Computed values

r2SCAN+SOC run on intermetallic Au4Al (Cmmm, orthorhombic), (010) face, 4.9 Å thin film finished: D(E) averaged from about 0.2 eV below to about 0.2 eV above EF = 0.299 states/eV per atom
DFT (r2SCAN) run on NiTi (Pnma), (010) surface, 8.1 Å film finished: D(E) averaged from about 0.2 eV below to about 0.2 eV above EF = 1.024 states/eV per atom
vdW-DF-cx run on intermetallic TiNiCu2, slab model of the (001) surface, ~10 Å thick ({001} of the parent tetragonal lattice), outermost Cu replaced by Co finished: D(E) averaged from about 0.2 eV below to about 0.2 eV above EF = 0.624 states/eV per atom
GAM run on In2BSb3 (I-4m2, tetragonal) finished: D(E) averaged from about 0.2 eV below to about 0.2 eV above EF = 0.109 states/eV per atom
HSE12s run on intermetallic Hf3Ru2Pd, slab model of the (101) surface, approx. thickness: 12 Å, orientation: {310} (parent cubic basis), substitution: Fe for outermost Ru finished: D(E) averaged from about 0.2 eV below to about 0.2 eV above EF = 0.469 states/eV per atom, spin polarisation near the Fermi level = -4.20 %, max. atomic spin moment ms = 2.920 μ_B
DFT-PBEsol run on tantalum diboride (TaB2) (I41/amd, tetragonal) finished: D(E) averaged from about 0.2 eV below to about 0.2 eV above EF = 0.298 states/eV per atom
optB86b-vdW run on intermetallic WPt3 (Pmmn, orthorhombic), (100) face, 9.1 Å thin film finished: D(E) averaged from about 0.2 eV below to about 0.2 eV above EF = 0.790 states/eV per atom
HISS+SOC run on Sc2O, (101) film, about 12 Å thick, with Ga for the outermost Sc finished: D(E) averaged from about 0.2 eV below to about 0.2 eV above EF = 0.413 states/eV per atom
DFT-PBEsol run on intermetallic EuPd3, slab model of the (111) surface, ~7 Å thick, outermost Eu replaced by Sc finished: D(E) averaged from about 0.2 eV below to about 0.2 eV above EF = 1.344 states/eV per atom, spin polarisation near the Fermi level = 60.03 %, max. atomic spin moment ms = 6.381 μ_B
hybrid DFT (HSE06) run on intermetallic YInBi2 (P4/mmm, tetragonal) finished: D(E) averaged from about 0.2 eV below to about 0.2 eV above EF = 0.402 states/eV per atom, average electron speed at the Fermi level = 8.536 10⁵ m/s
DFT (r2SCAN) run on TiAlN (titanium aluminum nitride) (I-4m2, tetragonal), (100) face, 8.3 Å thin film finished: D(E) averaged from about 0.2 eV below to about 0.2 eV above EF = 0.572 states/eV per atom
r2SCAN+SOC run on intermetallic HfTiAuCu (P4mm, tetragonal), (110) face, 11.6 Å thin film finished: D(E) averaged from about 0.2 eV below to about 0.2 eV above EF = 0.656 states/eV per atom
DFT (r2SCAN) run on intermetallic YbFe2 (P63/mmc, hexagonal), (10-10) face, 4.3 Å thin film (remark: 4f moments left out) finished: D(E) averaged from about 0.2 eV below to about 0.2 eV above EF = 0.629 states/eV per atom, spin polarisation near the Fermi level = -53.82 %, max. atomic spin moment ms = 2.810 μ_B
r2SCAN+SOC run on SrPt2CuSi2 (strontium platinum copper silicide) (P-3m1, trigonal), (10-10) face, 7.2 Å thin film finished: D(E) averaged from about 0.2 eV below to about 0.2 eV above EF = 0.474 states/eV per atom
DFT-PBEsol run on CaNi4Si2 (calcium nickel silicide) (I4/mcm, tetragonal), (101) face, 10.1 Å thin film (remark: doubtful: the cells may differ in a second way, such as a distortion that only some of them made, so their differences needn't come from the stated change) finished: D(E) averaged from about 0.2 eV below to about 0.2 eV above EF = 0.573 states/eV per atom
DFT (r2SCAN) run on Ca3Pd2Ag (P4/mmm), (110) surface, 10.0 Å film finished: D(E) averaged from about 0.2 eV below to about 0.2 eV above EF = 0.295 states/eV per atom